NH2(ads) on F-precovered Mo(321) with an F areal density of 7.2 × 10^14 cm⁻², 1.11 nm² surface supercell / rev-vdW-DF2 / shortest bond from adsorbate N to surface Mo: 2.18 Å / N-H bond length within the adsorbate: 1.03 Å